Computed values

crystal	case	functional	remark	ΔE_diss(0 K) [eV]
the gas-phase dissociation Pt(CO)2(NCMe) → Pt(CO)2 + MeCN	NCMe: acetonitrile	PBE0-D3(BJ)//ωB97X-D3(BJ)	not checked against measurements	0.45
reaction ZrHCl3(g) → ZrCl3(g) + H(g)	-	ωB97M-V//ωB97X-D3(BJ)	not checked against measurements	2.91
gas-phase dissociation ZnMeF → ZnF + CH3	-	ωB97M-V//ωB97X-D3(BJ)	not checked against measurements	3.28
gas-phase dissociation GeMe3(SiMe3) → GeMe3 + SiMe3	-	r2SCAN-D4//ωB97X-D3(BJ)	not checked against measurements	3.02